ωB97M-V/SMD//B3LYP-D4 gives the second intermediate in the aqueous cleavage of the Ga-N bond of Ga(OH)2(H2O)-NHGa(OH)2(H2O) (a cluster model of GaN) by HF2⁻ with NH4⁺ (3 further explicit waters, etchant at 1 mol/L, its parts already together, a path on which the metal first binds the new group; at this point: with the bond whole and a new group other than water on the metal) a Wiberg bond order between the central Ga and the leaving N of 0.52, an IAO partial charge of the central Ga of 1.37 e and an IAO charge on the leaving N of -0.95 e.
ωB97M-V/SMD//B3LYP-D4 predicts that the second transition state in the aqueous cleavage of the Ga-N bond of Ga(OH)2(H2O)-NHGa(OH)2(H2O) (a cluster model of GaN) by acetic acid (3 further explicit waters, etchant at 1 mol/L, a path on which the metal first binds the new group; at this point: Ga-N breaks) has a Wiberg bond order between the central Ga and the leaving N of 0.10, an IAO partial charge of the central Ga of 1.32 e and an IAO charge on the leaving N of -0.99 e.